DFT results

According to r2SCAN+rVV10, the etch step (*O)3Si(OH) + H2O(g) → (*O)2Si(OH)2 + *OH (H2O breaking the Si-O back bond, with a neighbouring group of the surface as the proton's relay) on amorphous SiO2 surface with a coverage of 4.1 OH/nm² (Si center with Si-O distances of 1.59, 1.62, 1.64 and 1.65 Å before reaction, 1.65 Å bond cleaved, 1.45 nm² simulation cell) (remark: one patch of a glass that a learned potential made; one site of one small amorphous model; the surface is metastable, as it has a lower form) has a HOMO level of the slab before the etch step (E_vac = 0) of -8.14 eV, a LUMO level of the slab before the etch step (E_vac = 0) of -1.94 eV and a difference in outward supercell dipole between the transition state and the starting surface (TS minus surface) of -0.05 e Å.